Calculated properties

Formula; Symmetry; Case; Theory; Remark; Substitutional energy [eV]
6R-TaSe2; -; rhodium atom occupying a tantalum lattice site (RhTa) (site 1 of 2), site fraction 1/8; r²SCAN; doubtful: it includes the strain energy of another functional's geometry; 1.0
Zr4AuAs; #124; titanium atom occupying a zirconium lattice site (TiZr), site fraction 1/16; r²SCAN+D3(BJ); -; 0.5
gamma-TiAl; P4/mmm; Ta substituting for Ti, 1 in 16; r²SCAN; -; 0.2
MoPd7; #69; zinc atom occupying a palladium lattice site (ZnPd) (next to 2 Mo and 10 Pd), site fraction 1/28; r²SCAN; -; -0.6
rhombohedral BiFeO3; #161; yttrium atom occupying a bismuth lattice site (YBi), site fraction 1/8; r²SCAN+rVV10; doubtful: it includes the strain energy of another functional's geometry; -6.2
In4Ga4SSe7; #8; iron atom occupying a gallium lattice site (FeGa) (site 1 of 4), site fraction 1/8; MACE-MPA-0+D3(BJ) (machine-learned potential); -; 1.8
YZn6Ga2; #123; lanthanum atom occupying an yttrium lattice site (LaY), site fraction 1/4; BEEF-vdW; doubtful: it includes the strain energy of another functional's geometry; -0.4
Ca4MgIn3; #166; gallium atom occupying an indium lattice site (GaIn) (14-fold site), site fraction 1/12; r²SCAN+D3(BJ); -; 0.3